Simulation summary

Mg-doped 3C-SiC (F-43m, 7.6×10²⁰ cm⁻³, 1.56% of Si sites substituted), neutral dopants in a periodic supercell, undoped r2SCAN lattice parameters, without SOC by r2SCAN meta-GGA (remark: not checked against measurements) -> host-core-aligned shift of the conduction band minimum (CBM) with doping 0.052 eV, spectral weight retained by the conduction band edge 99 %, atom-projected weight of Mg at the conduction band edge EC 0.4 %, exchange splitting of the conduction band minimum (minority minus majority spin) 0.006 eV
4H-SiC (P63mc) with Be on 6.25% of the Si sites (3.0×10²¹ cm⁻³), periodic array of neutral dopants, site beside 4 C (hexagonal), at the undoped r2SCAN lattice, site symmetry 3m, no spin-orbit coupling by LAK on r2SCAN geometries (remark: not checked against measurements; another form is close in energy, and other methods may prefer it; its carriers are neither clearly free nor bound) -> host-core-aligned shift of the conduction band minimum (CBM) with doping 0.261 eV, spectral weight retained by the conduction band edge 98 %, atom-projected weight of Be at the conduction band edge EC 0.6 %, exchange splitting of the conduction band minimum (minority minus majority spin) 0.009 eV